Formula, Space group, Functional, Real permittivity ε′ at 633 nm, Imaginary part of the dielectric function at 633 nm
Y2IrGa8, P4/mmm, DFT-r2SCAN, -6.9, 25
YCuGa2, Cmcm, DFT-r2SCAN, -2.0, 12
LaMoMnSi2, I-4m2, DFT-r2SCAN, 4.6, 21
YRh2Sn, P4/mmm, DFT-r2SCAN, 4.5, 26
HoAuPb, F-43m, DFT-r2SCAN, 13, 32
CaIrIn2Al2, Pmma, DFT-r2SCAN, 14, 27
CaLa2YCo, P4/mmm, DFT-r2SCAN, -2.6, 15
NiCu, P4/nmm, DFT-r2SCAN, -14, 18
LaMg6Si2, P4/mmm, DFT-r2SCAN, -9.4, 29
HfRuIr2, P4/mmm, DFT-r2SCAN, -6.6, 23
YMg4Rh5, P4/mmm, DFT-r2SCAN, -6.3, 13
SrCaCu2, R3m, r2SCAN+rVV10, -11, 5.8
LaNi2B2C, I4/mmm, DFT-r2SCAN, 7.0, 23
MgPdAu2, I-4m2, DFT-r2SCAN, -8.4, 14
La2RhPt3As4, P-4m2, DFT-r2SCAN, 3.4, 18
TaMo5, Cmmm, DFT-r2SCAN, 0.37, 27
Pd3Ge2, Cmcm, DFT-r2SCAN, -4.2, 19
Sc2RuAl3, R-3m, DFT-r2SCAN, -3.6, 16
NpCuPO, P4/nmm, DFT-r2SCAN, 2.5, 14
Ca5Mg4, C2/m, DFT-r2SCAN, -9.5, 6.3
SrTaIr2Al, I-4m2, DFT-r2SCAN, 9.0, 17
LuPd2Ge, Pnma, DFT-r2SCAN, 3.6, 23
MgMnO4, C2221, r2SCAN+U, 6.6, 1.8
La3Au2Si3, Cmcm, DFT-r2SCAN, 4.4, 17